Calculated properties

With r2SCAN+rVV10, we obtain for the (01$\bar{1}$5) surface of rhombohedral GaAlO$_2$ (space group R$\bar{3}$m, No. 166) a surface energy of 1.62 J/m².

Calculations on cubic Zr$_3$Zn$_3$N (space group Fd$\bar{3}$m, No. 227) with r2SCAN yield a net magnetic moment of 0.00 μB per atom.

Calculations on orthorhombic GeVO(PO$_4$) (space group Pna2$_1$, No. 33) with HSE06 yield a volume of 12.5 Å³ per atom.

With r2SCAN+rVV10, we obtain for Hf3SnC (space group Cmcm) an elongation of the equilibrium shape of 1.02, a flatness of the equilibrium shape of 1.203, a share of the equilibrium shape on its main form of face of 39 %, a mean surface energy of the equilibrium shape of 2.08 J/m², a formation energy of a 5 nm particle of -0.446 eV per atom and a sphericity of the equilibrium shape of 0.92.

Calculations on orthorhombic Bi$_3$FeO$_7$ (space group C222$_1$, No. 20) with HSE06 yield a calculated band gap of 0.07 eV.

With r2SCAN, we obtain for the (100) surface of orthorhombic NaCaAsO$_4$ (space group Pnma, No. 62) (on: cation) an adsorption energy of NH3 on a metal or metalloid ion of -1.10 eV.

Calculations on osarsite (OsAsS) (space group P21/c) with HSE06 yield a calculated least direct gap of 2.17 eV.

With r2SCAN, we obtain for orthorhombic HfZr$_2$N$_3$ (space group Immm, No. 71) a density of 9.37 g/cm³, an energy above competing phases of 40 meV/atom, a cohesive energy of 7.28 eV/atom and a states at Fermi level of 0.31 per eV per atom.